Calculated properties

PBEsol predicts that BaMg2AuZn in I4mm has an atomic volume of 24.7 Å^3/atom.

r2SCAN+SOC predicts that the (100) surface of La4BBrCl4 in C2/m (8.6 Å film) has a mean density of states in a window of roughly ±0.2 eV centred on EF of 0.433 states/eV per atom.

r²SCAN gives Ni substituting for Pt (site 2 of 4) in Sc2NbPt9 in P4/mmm (1 in 18) a cell length a of 3.962 Å, a c-axis lattice parameter of 11.90 Å, an average of the 12 shortest interatomic distances from the doping site of 2.772 Å and a change in cell volume per atom of -1.032 %.

HISS predicts that CdHg2ZnTe4 in P-42m, no. 111 has a theoretical largest energy gap near the Fermi level of 1.192 eV and a theoretical energy gap between occupied and unoccupied states of 1.192 eV.